Formula, Space group, System, Functional, Remark, Result
cubic SnAg₇, "Fm-3m, cubic", "Sn_Ag× defect (next to 10 Ag and 2 Sn), 32-atom supercell, Sn-rich conditions", DFT-LDA, doubtful: it includes the strain energy of another functional's geometry, E_f 0.02 eV
orthorhombic Pd₅Rh, "Cmmm, orthorhombic", "(010) slab, 11.6 Å thick film", HSE06 hybrid DFT, doubtful: it includes the strain energy of another functional's geometry, γ_surf 1.43 J/m^2
monoclinic Ga₅AuTe₈, "C2, monoclinic", "Br_Te defect (site 2 of 4), substituted fraction x = 1/16", r2SCAN meta-GGA, doubtful, substitution energy E_sub -0.08 eV
orthorhombic GaNiPt₄, "Cmmm, orthorhombic", "(100) slab, 7.8 Å thick film", BLYP, -, magnetization M 0.15 μB/atom
NbW2Mo, F-43m, "(110) surface, 4.5 Å film", r2SCAN meta-GGA, doubtful, electronic density of states near the Fermi level (within about 0.2 eV) 0.834 states/eV per atom
monoclinic Pb₃SeSTe, "C2/c, monoclinic", -, HSE12s, doubtful: it includes the strain energy of another functional's geometry, ΔH_mix relative to Pb₃S₂Te (Immm) and Pb₃Se₂Te (Immm) 2.078 meV atom⁻¹
cubic Zn₃Ni₁₂Ge, "Im-3m, cubic", -, DFT (PBEsol), -, ΔE_f -0.17 eV atom⁻¹
chalcopyrite SnMgSb₂, -, "In_Mg defect, substituted fraction x = 1/10", r2SCAN meta-GGA, doubtful, substitution energy E_sub 0.77 eV
orthorhombic CoBaO₃, "Cmcm, orthorhombic", "(100) slab, 5.7 Å thick film", r2SCAN+rVV10, -, γ_surf 0.80 J/m^2
tetragonal ordered Mg₀.₈Zn₀.₂In, "P4/mmm, tetragonal", "(110) slab, 4.5 Å thick film", BEEF-vdW, -, WF 4.09 eV
monoclinic SnZnCu₂O₄, "C2/m, monoclinic", "Zn_Sn× defect, 32-atom supercell, elemental reference states", DFT-LDA, doubtful: it includes the strain energy of another functional's geometry, E_f 1.63 eV
cubic NbC, -, -, r2SCAN+rVV10, -, electronic density of states near the Fermi level (within about 0.4 eV) 0.366 states/eV per atom
orthorhombic Ir₅NbTa₃, "Imm2, orthorhombic", -, r2SCAN+SOC, "doubtful: the cells may differ in a second way, such as a distortion that only some of them made, so their differences needn't come from the stated change", electronic density of states near the Fermi level (within about 0.4 eV) 0.518 states/eV per atom
orthorhombic Cr₃Mo₄, "Cmmm, orthorhombic", "Pb_Mo defect (14-fold site), substituted fraction x = 1/16", r2SCAN meta-GGA, -, substitution energy E_sub 1.99 eV
RhPt5, -, "(100) film, about 10 Å thick", HSE06 hybrid DFT, -, WF 5.68 eV
hexagonal IrMg₃Ca₂, "P6₃/mmc, hexagonal", "Na_Ca defect, substituted fraction x = 1/12", r2SCAN+D3(BJ)-ATM+SOC, doubtful: it includes the strain energy of another functional's geometry, substitution energy E_sub 0.71 eV
L12 Pd₃V, -, "Mo_Pd defect, substituted fraction x = 1/24", r2SCAN meta-GGA, doubtful, electronic density of states near the Fermi level (within about 0.4 eV) 0.960 states/eV per atom; spin polarisation in the vicinity of the Fermi level 45.98 %; net spin magnetization integrated over the cell 11.67 Bohr magnetons; maximum site-projected spin moment 1.849 Bohr magnetons
orthorhombic CuSiO₃, "Pmma, orthorhombic", "Sn_Si defect, 25% Sn doping", rVV10, not the ground state, net spin magnetization integrated over the cell 4 Bohr magnetons; maximum site-projected spin moment 0.648 Bohr magnetons
tetragonal In₂ZnPt₉, "P4/mmm, tetragonal", "Pt_In× defect, 24-atom supercell, elemental reference states", PET-OMAD-S (machine-learned potential), -, E_f 1.57 eV
tetragonal Zn₅Cu₄, "I4/mmm, tetragonal", "(100) slab, 7.9 Å thick film", r2SCAN meta-GGA, -, γ_surf 1.59 J/m^2
Zr2NiAl8, P4/mmm, "neutral Zr-on-Al antisite (site 2 of 3), 44-atom cell, from the pure elements", TM, doubtful: it includes the strain energy of another functional's geometry, E_f 0.37 eV
hexagonal Sc₅Mg, "P-6m2, hexagonal", -, HSE06 hybrid DFT, -, electronic density of states near the Fermi level (within about 0.4 eV) 1.141 states/eV per atom
cubic SnNiPdZr, "F-43m, cubic", "(110) slab, 4.5 Å thick film", r2SCAN meta-GGA, -, WF 4.16 eV
tetragonal AlRu₃Nb₂, "P4/mmm, tetragonal", "(110) slab, 8.8 Å thick film", MS0, doubtful, electronic density of states near the Fermi level (within about 0.2 eV) 0.494 states/eV per atom